| Compound | Symmetry | Case | Theory | Remark | Result |
|---|---|---|---|---|---|
| reaction of NH₂OH with GeH₂(OH)(GeH₃) in water to give GeH₂(OH)(ONH₂) and GeH₄ | - | 1 M in pure H2O, no dissociation, no explicit solvent waters | PBE0-D3(BJ)/SMD//B3LYP-D4 | checked against only a few measurements | Gibbs energy of reaction at 25 °C 2.5 kJ/mol |
| adlayer of dmap on Al/Cu-terminated η2-CuAl(001) (axes b < c < a) | - | 1.48 nm² cell, dmap: 1-dimethylamino-2-propoxide | optB88-vdW//rev-vdW-DF2 | not checked against measurements; lies above a mixture of thinner and denser layers in rev-vdW-DF2 | mean formation energy per adsorbate (3.4 per nm², against CH4(g), H2O(g), NH3(g) and H2(g)) 2.58 eV |
| cubic InP | F4̄3m | P self-interstitial, overall spin moment 0 μB when the defect charge is +3, 1 μB when it is +2 | DD-r2SCAN | one charge is never the lowest (negative U) | mass-weighted displacement ΔQ between the charge states (+3/+2) 5.46 amu^½ Å; largest displacement of an atom between the charge states (+3/+2) 0.63 Å |
| polar o-HfO₂ (101) (bulk Pmn2_1, free-standing slab, 6 cation layers) | - | indexed to 3.4 Å × 5.1 Å × 3.8 Å, 2 H₂O on each surface per 26 Å² of cell area, surfaces labelled according to the as-cut polarization | LDA on r2SCAN+rVV10 geometries | not checked against measurements; the film left that phase as it relaxed, and what it became depends on the search | excess energy per surface area (mean of both faces, relative to the crystal and free H2O at 0 K) -0.686 J/m²; energy relative to the bulk monoclinic (P21/c) phase and free H2O at 0 K -85.5 meV per cation |